Calculated properties

* splitting of the Si–Br bond in Si(SiH3)3–Br (a cluster mimicking Si after halogen-based etching) on reaction with HF under aqueous conditions, 3 extra explicit H2O, [etchant] = 1 M, associative pathway: r2SCAN-D4/SMD//B3LYP-D4 (remark: this method missed its lab check) ΔG(separated reactants → reactant complex) at 25 °C 31.7 kJ/mol, first transition-state Gibbs energy referenced to infinitely separated reactants (silicon–fluorine bond formation and 2 hydrogen transfers, 25 °C) 31.0 kJ/mol, Gibbs free energy of the intermediate (adduct) relative to the separated reactants at 25 °C 4.3 kJ/mol, Gibbs free energy of the product complex relative to the separated reactants at 25 °C -8.0 kJ/mol
* aqueous oxidation of the Si-Si bond of Si(OH)3-SiH3 (a cluster model of silicon) by H2O2 with H3O⁺, microsolvated by 3 additional waters, 1 M etchant with its components preassociated, oxidation via a stepwise route: ωB97M-V/SMD//B3LYP-D4 (remark: this method missed its lab check) ΔG(separated reactants → reactant complex) at 25 °C 16.2 kJ/mol, first transition-state Gibbs energy referenced to infinitely separated reactants (silicon–oxygen bond formation and 2 hydrogen transfers, 25 °C) 67.2 kJ/mol, Gibbs free energy of the intermediate (adduct) relative to the separated reactants at 25 °C 61.3 kJ/mol, ΔG(TS2) vs. separated reactants (Si–O forming, Si–Si and O–O breaking, 2 H transfers, 25 °C) 93.0 kJ/mol, Gibbs free energy of the product complex relative to the separated reactants at 25 °C -543.1 kJ/mol